We ran r²SCAN+rVV10 on Al2As3GaSi2 (P6_3mc, #186) and found that its formation energy is -0.37 eV per atom.